Computed values

Cu on the Si site at the Σ11 (113)[1-10] symmetric tilt grain boundary in fluorite NiSi2, solute replacing Si at 1.3 Å from the GB plane, coverage of 1 atom per 0.72 nm² by r²SCAN (remark: not checked against measurements) -> solute segregation energy, referenced to a substitutional site in bulk NiSi2 (negative values favour segregation) 0.77 eV